Simulation summary

According to DFT (r2SCAN), a silicon dangling bond back-bonded to three silicon atoms near the interface of HfSiO₄ with Si(001) (0.6 Å into the Si from interface 1, the upper (001) face of Si against HfSiO4, total charge 0, reaction: Si-H + HCl → Si-Cl + H2) (remark: one path at one site in one model; not checked against measurements) has an EIS − [E(neutral passivated site) + E(HCl, gas)] of 0.74 eV, a transition-state energy ETS referenced to the isolated neutral passivated dangling bond and HCl(g) of 1.16 eV, a final-state energy EFS measured from the neutral passivated site and gas-phase HCl at infinite separation of -0.03 eV and a reaction energy from isolated reactants to isolated products of -0.15 eV.